Computed values

Formula & Case & Method & Remark & ⁷¹Ga quadrupolar coupling constant C_Q [MHz] \\
\hline
underdense amorphous InGaZnO4 of density 4.75 g/cm³ & Ga atom (bonded to 4 O; 3.53 Å from the defect) at interstitial H (charge +1; as a hydroxyl; nearest metals In at 2.6 Å, In at 2.6 Å, Zn at 2.8 Å, In at 2.8 Å and Zn at 3.0 Å) & HSE06 on r2SCAN geometries & such values missed their lab check; a learned potential made the glass; the sign means little, as η is near 1 & -12.4 \\